Computed values

[HSE06] h-BN in P63/mmc, C on N's site, at the measured lattice, charge 0, spin 1/2, about D3h symmetry, nucleus: B with 3 N at 1.45 Å, 3.32 Å from the atom with the most spin, mean of 2 alike (remark: in a test radical the isotropic part was over 25% off the all-electron value): isotropic hyperfine parameter a for ¹¹B = 0.30 MHz, dipolar hyperfine coupling T of ¹¹B (A∥ = a_iso + 2T) = 0.57 MHz